Computed values

1. amorphous ZnSnO3 network, reaction Zn-O + NH3 → Zn-NH2 + H-O of one molecule with one Zn-O bond, at one 1.96 Å bond picked for a low product, with the attacked Zn bonded to 4 O, and the leaving O to 3 Zn and 1 Sn at angles of 98°, 109° and 148° to the bond, at the transition state: r2SCAN+rVV10 (remark: a learned potential made the glass; other bonds change too; the attacked bond doesn't fully break) Bader charge of the attacked Zn 1.31 e, Bader charge of the leaving O -1.27 e, Bader charge of the molecule's N -1.47 e, Bader charge of the transferred H 0.53 e